Computed values

According to DFT-PBEsol, Fe$_{8}$Co$_{4}$SiGe$_{3}$ [P$\bar{4}$3m] has a net moment of 1.24 μB/atom.
According to DFT (r2SCAN), the point defect $\mathrm{Si_{Sb}}$ in La$_{2}$Ni$_{4}$SbAs$_{3}$ [P$\bar{4}$m2] (1 in every 4 substituted) has a substitution energy of -0.61 eV.
According to rev-vdW-DF2, the (11$\bar{2}$0) surface of Ti$_{6}$Ta$_{2}$Mo [P$\bar{3}$] (slab thickness = 15.7 Å) has a work function of 3.63 eV.
According to DFT-PBEsol, the (10$\bar{1}$0) surface of PtNi$_{5}$ [P$\bar{3}$m1] (slab thickness = 8.9 Å) has a surface energy of 2.29 J/m2.
According to r²SCAN+SOC, a neutral Sc vacancy (next to 8 Au and 6 In) in Sc2Au3In [P-3m1] (36-atom cell) has a density of states within about 0.4 eV of the Fermi level of 0.477 states/eV per atom.
At the hybrid DFT (HSE06) level, the point defect $\mathrm{V_{Te}}^{×}$ (site 2 of 2) in Tl$_{2}$Cu$_{2}$GeTe$_{4}$ [Fmm2] (cell size N$_{atoms}$ = 36) (remark: doubtful) shows a calculated widest gap near the Fermi level of 0.765 eV and a calculated gap between filled and empty levels of 0.765 eV.
According to DFT-PBEsol, HfZr$_{5}$Si$_{3}$ [Amm2] has a bulk modulus of 136 GPa.
At the DFT (r2SCAN) level, the point defect $\mathrm{Lu_{Sc}}$ (next to 3 Sb, 2 Sc and 3 Te) in Sc$_{10}$Sb$_{3}$Te$_{3}$ [P$\bar{6}$2m] (1 in every 20 substituted) shows a lattice constant a of 8.505 Å, a lattice constant c of 5.859 Å, a mean distance from the doped site to its 8 nearest neighbours of 3.027 Å and a change in volume per atom of 0.693 %.
According to PET-MAD-S 1.6 (machine-learned potential), Ti$_{3}$InAl$_{2}$ [P4/mmm] has an elastic constant C44 of 89.76 GPa, a Poisson's ratio (Hill average) of 0.251, a longitudinal speed of sound in a polycrystal of 6.136 km/s, a transverse speed of sound in a polycrystal of 3.539 km/s and an elastic Debye temperature of 454.3 K.
According to r²SCAN+D3(BJ)-ATM+SOC, the point defect $\mathrm{Na_{Ca}}$ in BaCaIr$_{2}$N$_{2}$ [P$\bar{4}$m2] (1 in every 4 substituted) (remark: doubtful) has a density of states within about 0.4 eV of the Fermi level of 0.339 states/eV per atom.
At the DFT (r2SCAN) level, Ta$_{2}$W$_{2}$S$_{7}$Se [Cm] shows a density of states within about 0.4 eV of the Fermi level of 0.267 states/eV per atom.
At the HSEsol level, the (11$\bar{2}$0) surface of ordered Mg$_{0.25}$Hg$_{0.75}$Te [R3m] (slab thickness = 9.2 Å) shows an electron affinity of 4.01 eV.
According to BLYP, Mg$_{2}$Cd$_{5}$ZnS$_{8}$ [Cm] has a calculated widest gap near the Fermi level of 1.680 eV and a calculated gap between filled and empty levels of 1.680 eV.
According to rev-vdW-DF2+SOC, the (100) surface of Co$_{4}$Ni [C2/m] (slab thickness = 3.5 Å) has a work function of 4.79 eV.
At the DFT (r2SCAN) level, the point defect $\mathrm{Si_{Al}}$ in Y$_{2}$InAlN$_{4}$ [Pm] (1 in every 4 substituted) shows a calculated widest gap near the Fermi level of 1.055 eV and a calculated gap between filled and empty levels of 0.000 eV.
At the DFT-PBEsol level, the point defect $\mathrm{Cd_{Zn}}$ (14-fold site) in Pd$_{4}$Zn$_{2}$GaSn [P4/mmm] (1 in every 8 substituted) shows a density of states within about 0.4 eV of the Fermi level of 0.378 states/eV per atom.